Computed values

According to HSE06 hybrid DFT, a sheet of WSeTe (two layers, parallel, Te over W) has a calculated lowest direct band-gap energy E_dir of 1.271 eV. At the DFT (PBEsol) level, InGaAsP in Pmm2, #25 shows a cell volume per atom of 24.0 Å³ per atom. According to r2SCAN meta-GGA, cadmium magnesium selenide (CdMg₃Se₄) in Cm, #8 has an a-axis length of 15.60 Å, a cell parameter along the b axis of 4.248 Å, a lattice parameter c of 7.347 Å, a D_calc of 3.874 g/cm³, an average nearest-neighbor distance of 2.581 Å and an angle between the a and c axes of the conventional cell of 118.1 °. At the DFT (PBEsol) level, Fe2Co2PdPtNi2 in Pmmm (1 + 1 superlattice) shows a formation enthalpy of -0.07 eV per atom. At the PET-OMAD-S (machine-learned potential) level, lithium copper titanium sulfide (Li₂Cu₂TiS₄) in Cm, #8 ((2,2) superlattice) shows a cell volume per atom of 17.9 Å³ per atom. At the PBE+D3 level, Zn4TeSSe2 in P3m1 (1 + 1 superlattice) shows a harmonic average of the effective mass of holes over crystal directions of 0.250 m₀. At the DFT-LDA level, SrBaHfSnO₆ in P4mm, #99 ((1,1) superlattice) shows a D_calc of 7.590 g/cm³, an average nearest-neighbor distance of 2.190 Å, an a-axis length of 4.084 Å, a lattice parameter c of 8.109 Å, a mean interatomic distance between hafnium and its 6 nearest neighbouring atoms of 2.040 Å and a mean interatomic distance between tin and its 6 nearest neighbouring atoms of 2.035 Å. According to PBEsol+D3(BJ), a free-standing 2D crystal of Al₂TeSe (remark: doubtful) has an electron affinity (EA) of 3.75 eV. At the DFT (PBEsol) level, lithium magnesium bismuth arsenide (Li₂Mg₂BiAs) in P2₁/m, #11 ((2,2) superlattice) shows a calculated energy band gap of 0.00 eV. According to DFT (PBEsol), zirconium titanium silicide (ZrTiSi₂) in P2₁/m, #11 ((2,2) superlattice) (remark: doubtful: the average over energy may be far from the value at the Fermi level itself, and can even change the other way) has a density of electronic states g(E) within roughly 0.4 eV on either side of the Fermi level of 0.371 states/eV per atom. According to DFT-LDA, silver gallium telluride (AgGaTe₂) in P3m1, #156 has a formation enthalpy of -0.11 eV per atom. Experimentally, AgGaTe2 (I-42d) has a formation enthalpy of -119.6 kJ/mol (298 K, EMF). At the LDA+U level, MnFeS2O8 in C2/m (1 + 1 superlattice) shows a calculated energy band gap of 3.67 eV. At the RPBE level, iron cobalt boride (FeCoB₂) in Pmn2₁, #31 (remark: doubtful: it includes the strain energy of another functional's geometry) shows a formation enthalpy of -0.31 eV per atom. At the HSEsol level, a free-standing 2D crystal of zirconium sulfide (ZrS₂) (bilayer, one layer rotated by 180°, S over deeper-lying S) shows a calculated energy band gap of 1.77 eV. At the DFT-LDA level, a free-standing 2D crystal of SnSb₂Te₄ (bilayer, one layer rotated by 180°, Te over deeper-lying Te) (remark: doubtful) shows an ionization potential (IP) of 5.03 eV. At the PBE+D3(BJ) level, a free-standing 2D crystal of indium gallium selenide (InGaSe₂) (bilayer, 180° twist, Se on top of Ga) (remark: doubtful) shows an ionization potential (IP) of 5.38 eV. According to optB86b-vdW, VGeSe₄ in P3̄m1, #164 ((1,1) superlattice) has a spin polarization P close to the Fermi level of 34.37 % and a maximum site-projected spin moment of 0.993 μ_B. According to DFT (PBEsol), a free-standing 2D crystal of molybdenum selenide (MoSe₂) (2L, θ = 180°, Se atop Se) has an electron affinity (EA) of 3.94 eV. At the PET-OMat-S (machine-learned potential) level, intermetallic TiWCo₄Al₂ in P4/mmm, #123 ((1,1) superlattice) shows a bulk modulus B of 186 GPa. At the PET-OMat-S (machine-learned potential) level, intermetallic SrPdPt in Imma, #74 ((1,1) superlattice) shows a Hill-averaged shear modulus G_H of 38.93 GPa, a Hill Young's modulus E_H of 102.8 GPa, a highest Γ-point phonon frequency of the simulation cell of 194.1 cm-1, a Poisson's ratio (Hill) of 0.320, a speed of sound (longitudinal, polycrystalline) of 3.748 km/s and a transverse wave speed c_T in a polycrystalline solid of 1.929 km/s. According to DFT (PBE), InGa2N3 in Imm2 has an a-axis length of 3.319 Å, a cell parameter along the b axis of 10.00 Å, a lattice parameter c of 4.727 Å, a D_calc of 6.271 g/cm³, an average nearest-neighbor distance of 1.999 Å and a mean interatomic distance between gallium and its 4 nearest neighbouring atoms of 1.982 Å. At the DFT (PBEsol) level, Ga₂SbAs in Pmn2₁, #31 ((2,2) superlattice) shows a mean interatomic distance between arsenic and its 4 nearest neighbouring atoms of 2.477 Å. At the DFT (PBEsol) level, Cd₂SSe in P3m1, #156 shows a cell volume per atom of 26.5 Å³ per atom. At the DFT (PBEsol) level, Ti2HfSiS8 in Pmmm (1 + 1 superlattice) shows a D_calc of 3.999 g/cm³, an average nearest-neighbor distance of 2.354 Å, an a-axis length of 3.412 Å, a cell parameter along the b axis of 8.245 Å, a lattice parameter c of 8.247 Å and a mean interatomic distance between hafnium and its 6 nearest neighbouring atoms of 2.458 Å.